{"formula": "F-doped silicon oxide (SiOF) with 7 at.% F (amorphous Si36F8O68 model)", "case": "one H2 molecule, most stable site in a single supercell, center 2.97 Å from the nearest unperturbed host atom, shortest guest–host distance d(H–F) = 2.71 Å", "xc": "r2SCAN on r2SCAN+rVV10 geometries", "remark": "not checked against measurements; the glass is a bond-switching model", "gas insertion energy E_ins (w.r.t. the free gas, negative for binding) [eV]": -0.04}
{"formula": "Na_i in amorphous Ti42Si8N50", "case": "inserted into the largest voids, then relaxed, average over sites", "xc": "RPBE on r2SCAN geometries", "remark": "not checked against measurements; a learned potential made the glass", "solution energy referenced to bulk Na [eV]": 0.02}
{"formula": "a-SiO2 with OH:Si = 1:6 (Si36O75H6 cell)", "case": "one H2O molecule, most stable site in a single supercell, center 2.56 Å from the nearest unperturbed host atom, shortest guest–host distance d(O–H) = 1.72 Å", "xc": "r2SCAN+rVV10", "remark": "not checked against measurements; the glass is a bond-switching model", "gas insertion energy E_ins (w.r.t. the free gas, negative for binding) [eV]": -0.75, "zero-point energy (ZPE) contribution to the energy of solution [eV]": 0.11}
{"formula": "Al3Sc", "sg": "Pm-3m", "case": "I trapped at a vacancy of Al, I next to 4 Sc and 8 Al, including the vacancy's formation, I taken from HI with release of H2, removed Al referred to the pure element", "xc": "PBEsol on rescaled r2SCAN geometries", "remark": "not checked against measurements", "energy of solution ΔE_sol (ZPE not included) [eV]": 2.59, "energy of solution corrected for zero-point vibrations using r2SCAN frequencies [eV]": 2.60}
{"formula": "porous organosilicate glass (SiCOH) with a CH3:Si ratio of 2:3 (Si27C18O45H54 model)", "case": "one H2O molecule, most stable site in a single supercell, center 2.77 Å from the nearest unperturbed host atom, shortest guest–host distance d(H–O) = 2.15 Å", "xc": "PBE0-D3(BJ) on r2SCAN+rVV10 geometries", "remark": "not checked against measurements; the glass is a bond-switching model", "gas insertion energy E_ins (w.r.t. the free gas, negative for binding) [eV]": -0.44}
{"formula": "TaC", "sg": "Fm-3m, cubic", "case": "V_C–O complex, O neighboring 6 Ta, incl. C vacancy formation, μ_O from O2(g), μ_C from pure C", "xc": "r2SCAN+rVV10 on rescaled r2SCAN geometries", "remark": "not checked against measurements", "energy of solution ΔE_sol (ZPE not included) [eV]": -2.54, "energy of solution corrected for zero-point vibrations using r2SCAN frequencies [eV]": -2.53}
{"formula": "amorphous sp²-bonded BN", "case": "one Ne atom, at one cell's lowest site, centred 3.11 Å from the nearest atom of the undisturbed glass, closest contact Ne to B 3.11 Å", "xc": "r2SCAN on r2SCAN+rVV10 geometries", "remark": "not checked against measurements; the glass is a bond-switching model", "gas insertion energy E_ins (w.r.t. the free gas, negative for binding) [eV]": -0.08}
{"formula": "single K interstitial in a-C:H with 36% H content", "case": "q = 0, ensemble mean over amorphous models, lowest-energy site in each", "xc": "DD-PBE0 on r2SCAN geometries", "remark": "not checked against measurements; the glass is a bond-switching model; the glass settled further in some cells; charge or spin leaves the guest in some cells", "E_sol (ref. free K atom) [eV]": -0.33}